| formula | symmetry | functional | result |
|---|---|---|---|
| trigonal Tl₃CdNi₂F₉ (thallium cadmium nickel fluoride) | P-3m1 | r²SCAN+U | spacing between the uppermost valence band and the next one of like spin 0.12 eV |
| tetragonal RbLiOsO₄ (rubidium lithium osmium oxide) | I-4 | r2SCAN | hole effective mass m_h* in the (001) plane 17 m_0 |
| rhombohedral Cs₂ZnC₂O₆ | R-3m | r²SCAN+rVV10 | electron DOS effective mass 0.93 m_0; conduction-band effective DOS at room temperature 2.3e+19 cm⁻³; energy separation to the next conduction band 0.89 eV; valence-band hole effective mass 2.3 m_0; valence-band density-of-states effective mass 4.1 m_0; valence band effective density of states N_v at room temperature 2.1e+20 cm⁻³ |
| triclinic CoBaP₂O₇ | P-1 | r²SCAN+U shifted to the HSE06 gap | n_∞ 1.68; high-frequency dielectric constant 2.84; index of refraction at 589 nm 1.70; birefringence in the long-wavelength limit 0.025; birefringence (λ = 589 nm) 0.027; Abbe coefficient 66 |
| triclinic C₅H₉CuNO₅ | P-1 | r²SCAN+rVV10 shifted to the HSE06 gap | n_∞ 1.61; high-frequency dielectric constant 2.59; index of refraction at 589 nm 1.63; birefringence in the long-wavelength limit 0.161; birefringence (λ = 589 nm) 0.167; Abbe coefficient 38 |
| C36 Mg₂Th | P6₃/mmc | r2SCAN | absorption cross section per unit volume of a small sphere in water from 400 to 700 nm 15 μm²/μm³; absorption cross section per unit volume of a small sphere in water from 700 to 1350 nm 3.2 μm²/μm³ |
| CsTl4Sb2 | Cmmm | r²SCAN+rVV10 | absolute value of the nuclear quadrupole coupling constant of antimony 320 MHz; Sb NQR frequency ν_NQR (highest line) 95.5 MHz |
| tetragonal Sr-Mg-Sn compound Sr₂MgSn₈ | P4/mmm | r2SCAN | N(E_F) 0.55 per eV per atom |
| monoclinic Sc-Fe-Pd compound Sc₄FePd | C2/c | r2SCAN | atomic volume 20 A^3/atom |
| Pd4Cu3As2 | P-3m1 | r2SCAN | imaginary part of the dielectric constant due to interband transitions at 3 eV 11; imaginary part of the dielectric constant due to interband transitions at 5 eV 6.8 |
| Sc3I7Cl | Cm | r²SCAN+rVV10 | mean Bader basin volume V_Bader of Sc 11.7 Å3; mean Bader basin volume V_Bader of I 45.5 Å3; mean Bader basin volume V_Bader of Cl 31.9 Å3 |
| rhombohedral RbAmO₂ (rubidium americium oxide) | R-3m | HSE06 | calculated bandgap energy 2.2 eV |